Computed values

TaMo [P4/nmm] was studied in DFT-r2SCAN, where its D(E) averaged from about 0.2 eV below to about 0.2 eV above E$_F$ equals 0.592 states/eV per atom, its mean Fermi velocity ⟨v$_F$⟩ equals 7.175 10⁵ m/s, its direction-averaged ω$_p$ equals 7.365 eV, its free-carrier plasma energy in the ab plane equals 7.556 eV, its intraband plasma energy for polarisation parallel to the c axis equals 6.966 eV and its direction-averaged resistivity scaling figure of merit (ρ$_{0λ}$) equals 7.396 10⁻¹⁶ Ω m².
Within WC, hexagonal WMoN$_2$ [P$\bar{6}$m2] is found to have a D(E) averaged from about 0.2 eV below to about 0.2 eV above E$_F$ of 0.513 states/eV per atom and a mean Fermi velocity ⟨v$_F$⟩ of 6.356 10⁵ m/s.
Within DFT-PBEsol, AuAl3 [P63/mmc] is found to have a D(E) averaged from about 0.2 eV below to about 0.2 eV above E$_F$ of 0.447 states/eV per atom.
Within r2SCAN+SOC, ZrC2 [P6/mmm] (on the lattice of ZrB2) is found to have a D(E) averaged from about 0.2 eV below to about 0.2 eV above E$_F$ of 0.308 states/eV per atom and a mean Fermi velocity ⟨v$_F$⟩ of 8.285 10⁵ m/s.
cubic niobium carbide (-1.6% biaxial strain in the (001) plane) was studied in revPBE, where its D(E) averaged from about 0.2 eV below to about 0.2 eV above E$_F$ equals 0.362 states/eV per atom, its mean Fermi velocity ⟨v$_F$⟩ equals 8.121 10⁵ m/s, its E(ε) − E(0) equals 13.43 meV/atom and its half-trace of the in-plane stress tensor (compression negative) equals -12.23 GPa.
Within LAK, HfTiC [R3m] is found to have a D(E) averaged from about 0.2 eV below to about 0.2 eV above E$_F$ of 0.619 states/eV per atom and a mean Fermi velocity ⟨v$_F$⟩ of 3.305 10⁵ m/s.
Within DFT-PBE, trigonal SrAl$_2$Ge$_2$ [P$\bar{3}$m1] (on the lattice of CaAl2Ge2) is found to have a D(E) averaged from about 0.2 eV below to about 0.2 eV above E$_F$ of 0.129 states/eV per atom.
Within DFT-PBE, cubic TiNbMoRh [F$\bar{4}$3m] is found to have a D(E) averaged from about 0.2 eV below to about 0.2 eV above E$_F$ of 0.509 states/eV per atom and a mean Fermi velocity ⟨v$_F$⟩ of 3.368 10⁵ m/s.
orthorhombic osmium diboride (-1.2% biaxial strain in the (010) plane) was studied in DFT-r2SCAN, where its D(E) averaged from about 0.2 eV below to about 0.2 eV above E$_F$ equals 0.174 states/eV per atom, its direction-averaged ω$_p$ equals 4.686 eV, its direction-averaged resistivity scaling figure of merit (ρ$_{0λ}$) equals 15.55 10⁻¹⁶ Ω m², its E(ε) − E(0) equals 5.873 meV/atom and its half-trace of the in-plane stress tensor (compression negative) equals -8.845 GPa.
Within WC, tetragonal AlAg [P4/nmm] (on the lattice of TiAg) is found to have a D(E) averaged from about 0.2 eV below to about 0.2 eV above E$_F$ of 0.392 states/eV per atom and a mean Fermi velocity ⟨v$_F$⟩ of 8.909 10⁵ m/s.
tetragonal Pd$_2$ZrSi$_2$ [I4/mmm] was studied in DFT-PBEsol, where its D(E) averaged from about 0.2 eV below to about 0.2 eV above E$_F$ equals 0.538 states/eV per atom, its G$_{VRH}$ equals 60.59 GPa, its Hill Young's modulus E$_H$ equals 163.1 GPa, its elastic stiffness coefficient c$_{11}$ equals 221.5 GPa, its elastic stiffness coefficient c$_{12}$ equals 138.4 GPa and its elastic stiffness coefficient c$_{13}$ equals 150.9 GPa.
Within MS2, hexagonal HfC$_2$ [P6/mmm] is found to have a D(E) averaged from about 0.2 eV below to about 0.2 eV above E$_F$ of 0.265 states/eV per atom and a mean Fermi velocity ⟨v$_F$⟩ of 9.007 10⁵ m/s.
rock-salt titanium carbide was studied in DFT-r2SCAN, where its D(E) averaged from about 0.2 eV below to about 0.2 eV above E$_F$ equals 0.128 states/eV per atom, its G$_{VRH}$ equals 193.8 GPa, its Hill Young's modulus E$_H$ equals 466.8 GPa, its elastic stiffness coefficient c$_{11}$ equals 531.8 GPa, its elastic stiffness coefficient c$_{12}$ equals 128.2 GPa and its elastic stiffness coefficient c$_{44}$ equals 188.7 GPa. As measured, it has a shear modulus of 186 GPa (face centered cubic), a Young's modulus of 448 GPa (cubic), a C11 of 500 GPa (NaCl structure), a C12 of 110 GPa (single crystal) and a C44 of 175 GPa (cubic, single crystal, 298 K).
AlB2-type titanium diboride [P6/mmm] (+2% biaxial strain in the (0001) plane) was studied in DFT-r2SCAN, where its D(E) averaged from about 0.2 eV below to about 0.2 eV above E$_F$ equals 0.126 states/eV per atom, its direction-averaged ω$_p$ equals 3.343 eV, its free-carrier plasma energy in the ab plane equals 3.378 eV, its direction-averaged resistivity scaling figure of merit (ρ$_{0λ}$) equals 26.64 10⁻¹⁶ Ω m², its ρλ perpendicular to the c-axis equals 26.00 10⁻¹⁶ Ω m² and its ρλ product along [001] equals 28.00 10⁻¹⁶ Ω m².
Within optB88-vdW, CaPd2P2 [I4/mmm] (on the lattice of SrPd2P2) is found to have a D(E) averaged from about 0.2 eV below to about 0.2 eV above E$_F$ of 0.397 states/eV per atom.
TiMo3 [Cmmm] was studied in DFT (LDA), where its D(E) averaged from about 0.2 eV below to about 0.2 eV above E$_F$ equals 0.861 states/eV per atom and its mean Fermi velocity ⟨v$_F$⟩ equals 4.688 10⁵ m/s.
Within DFT-r2SCAN, tetragonal TiGa$_2$ [I4/mmm] (on the lattice of TiAl2) is found to have a D(E) averaged from about 0.2 eV below to about 0.2 eV above E$_F$ of 0.431 states/eV per atom, a mean Fermi velocity ⟨v$_F$⟩ of 5.013 10⁵ m/s, a direction-averaged ω$_p$ of 4.824 eV, a free-carrier plasma energy in the ab plane of 5.157 eV, an intraband plasma energy for polarisation parallel to the c axis of 4.080 eV and a direction-averaged resistivity scaling figure of merit (ρ$_{0λ}$) of 13.42 10⁻¹⁶ Ω m².
Within DFT-PBE, rhombohedral Li$_3$Al$_2$ [R$\bar{3}$m] (on the lattice of Li3In2) is found to have a D(E) averaged from about 0.2 eV below to about 0.2 eV above E$_F$ of 0.222 states/eV per atom.
anti-CdI2-type tantalum hemicarbide was studied in DFT (LDA), where its D(E) averaged from about 0.2 eV below to about 0.2 eV above E$_F$ equals 0.242 states/eV per atom and its mean Fermi velocity ⟨v$_F$⟩ equals 4.016 10⁵ m/s.
Within WC, fcc iridium is found to have a D(E) averaged from about 0.2 eV below to about 0.2 eV above E$_F$ of 0.913 states/eV per atom and a mean Fermi velocity ⟨v$_F$⟩ of 7.900 10⁵ m/s.
tetragonal NbTi$_3$N$_4$ [P4/mmm] (on the lattice of HfTi3N4) was studied in DFT-PBE, where its D(E) averaged from about 0.2 eV below to about 0.2 eV above E$_F$ equals 0.428 states/eV per atom.
hexagonal LiZnGe [P6$_3$mc] was studied in DFT-PBEsol, where its D(E) averaged from about 0.2 eV below to about 0.2 eV above E$_F$ equals 0.307 states/eV per atom, its direction-averaged ω$_p$ equals 6.754 eV, its free-carrier plasma energy in the ab plane equals 5.132 eV, its intraband plasma energy for polarisation parallel to the c axis equals 9.174 eV, its direction-averaged resistivity scaling figure of merit (ρ$_{0λ}$) equals 11.03 10⁻¹⁶ Ω m² and its ρλ perpendicular to the c-axis equals 17.46 10⁻¹⁶ Ω m².
CsCl-type cobalt aluminide (+2% uniaxial strain along [001], other dimensions held) was studied in optB86b-vdW, where its D(E) averaged from about 0.2 eV below to about 0.2 eV above E$_F$ equals 0.441 states/eV per atom, its direction-averaged ω$_p$ equals 3.981 eV, its free-carrier plasma energy in the ab plane equals 3.890 eV, its intraband plasma energy for polarisation parallel to the c axis equals 4.158 eV, its direction-averaged resistivity scaling figure of merit (ρ$_{0λ}$) equals 16.62 10⁻¹⁶ Ω m² and its ρλ perpendicular to the c-axis equals 18.43 10⁻¹⁶ Ω m².
HfTiCN [P4/mmm] was studied in DFT-r2SCAN, where its D(E) averaged from about 0.2 eV below to about 0.2 eV above E$_F$ equals 0.277 states/eV per atom, its mean Fermi velocity ⟨v$_F$⟩ equals 7.086 10⁵ m/s, its G$_{VRH}$ equals 203.0 GPa, its Hill Young's modulus E$_H$ equals 486.7 GPa, its elastic stiffness coefficient c$_{11}$ equals 555.1 GPa and its elastic stiffness coefficient c$_{12}$ equals 163.4 GPa.